Calculated properties

PBEsol predicts that an antimony substitutional on tellurium (Sb_Te) (4-fold site) in Sc₂Te₃ [P1̄] (1 in 18) has a substitution energy E_sub of 1.52 eV.

PET-OMat-S (machine-learned potential) gives V substituting for Mo in beta-MoB2 [R-3m] (1 in 8) a substitution energy E_sub of -0.57 eV.

r2SCAN+D3(BJ) gives a bismuth substitutional on tantalum (Bi_Ta) in HfZrTaSe₆ [P3m1] (1 in 4) a substitution energy E_sub of 1.47 eV.

LDA predicts that a phosphorus substitutional on carbon (P_C) in SnC₂O₄ [C2/c] (1 in 12) (remark: doubtful: it includes the strain energy of another functional's geometry) has a substitution energy E_sub of -0.18 eV.

LDA gives S substituting for Te (site 1 of 3) in Sc4SiTe3 [P2/c] (1 in 12) (remark: doubtful: it includes the strain energy of another functional's geometry) a substitution energy E_sub of -1.51 eV.

HSE06+D3(BJ) predicts that an antimony substitutional on tin (Sb_Sn) (next to 3 S and 3 Se) in NbSn₄S₈Se₂ [P3̄m1] (1 in 16) (remark: doubtful: it includes the strain energy of another functional's geometry) has a substitution energy E_sub of 1.23 eV.

HSE06 predicts that a tantalum substitutional on titanium (Ta_Ti) in inverse spinel Co₂TiO₄ [Imma] (1 in 4) (remark: not the ground state; doubtful: it includes the strain energy of another functional's geometry) has a substitution energy E_sub of 1.28 eV.

SOGGA gives a gold substitutional on copper (Au_Cu) in Ca₂Pt₃CuGa₄ [P4̄m2] (1 in 4) (remark: doubtful: it includes the strain energy of another functional's geometry) a substitution energy E_sub of -0.52 eV.

r2SCAN+rVV10 gives a niobium substitutional on silicon (Nb_Si) in wurtzite-derived ZnSiN₂ (1 in 8) a substitution energy E_sub of 2.85 eV.

LDA predicts that an indium substitutional on mercury (In_Hg) in KHgC₂N₂I [Cmcm] (1 in 6) (remark: doubtful: it includes the strain energy of another functional's geometry) has a substitution energy E_sub of 0.94 eV.

r2SCAN gives a rhodium substitutional on aluminum (Rh_Al) in AgAlTe₂ [I4̄2d] (1 in 8) a substitution energy E_sub of 2.27 eV.

r2SCAN+SOC predicts that Cu substituting for Pt in Sc3Pt2Au [P4/mmm] (1 in 8) (remark: doubtful: it includes the strain energy of another functional's geometry) has a substitution energy E_sub of 1.76 eV.

PBEsol predicts that a tin substitutional on indium (Sn_In) (site 2 of 3) in In₃GaAl₂As₆ [Cm] (1 in 9) has a substitution energy E_sub of 0.91 eV.

BEEF-vdW gives a tantalum substitutional on hafnium (Ta_Hf) (14-fold site) in Hf₄O [C2/c] (1 in 24) a substitution energy E_sub of 0.83 eV.

HSE06 gives a sulfur substitutional on selenium (S_Se) (site 2 of 5) in Cd₅ZnSe₅Te [P1] (1 in 10) (remark: doubtful: it includes the strain energy of another functional's geometry) a substitution energy E_sub of 0.03 eV.

r2SCAN predicts that an arsenic substitutional on phosphorus (As_P) in Cs₂PtP₂ [C2/c] (1 in 12) (remark: doubtful: it includes the strain energy of another functional's geometry) has a substitution energy E_sub of 0.07 eV.

r2SCAN+D4 predicts that a bismuth substitutional on selenium (Bi_Se) (site 2 of 3) in ordered BaSe₁.₅S₀.₅ [P1] (1 in 18) (remark: doubtful: it includes the strain energy of another functional's geometry) has a substitution energy E_sub of 1.72 eV.

r2SCAN+rVV10 predicts that a hafnium substitutional on tungsten (Hf_W) (site 2 of 3) in NbW₆Mo [Cmmm] (1 in 24) has a substitution energy E_sub of 0.09 eV.

LDA predicts that an aluminum substitutional on iridium (Al_Ir) in IrMoO₅ [Amm2] (1 in 4) (remark: doubtful: it includes the strain energy of another functional's geometry) has a substitution energy E_sub of -5.78 eV.

PET-OMat-S (machine-learned potential) gives a zinc substitutional on germanium (Zn_Ge) in Mg₂Co₂Ge [C2/m] (1 in 6) a substitution energy E_sub of 0.65 eV.

PET-OMat-S+D3(BJ) (machine-learned potential) gives a copper substitutional on magnesium (Cu_Mg) (site 2 of 2) in Mg₂SiO₄ [P3̄m1] (1 in 12) a substitution energy E_sub of 5.33 eV.

WC gives an iridium substitutional on gallium (Ir_Ga) in zinc-blende GaAs (1 in 16) (remark: doubtful: it includes the strain energy of another functional's geometry) a substitution energy E_sub of 2.17 eV.

PET-OMat-S (machine-learned potential) gives an antimony substitutional on sulfur (Sb_S) (site 3 of 4) in ordered PtSSe₀.₇₅Te₀.₂₅ [Pm] (1 in 8) (remark: doubtful: it includes the strain energy of another functional's geometry) a substitution energy E_sub of 0.22 eV.

PBEsol predicts that Re substituting for Mo (12-fold site) in Mo3Al8 [C2/m] (1 in 9) has a substitution energy E_sub of 0.71 eV.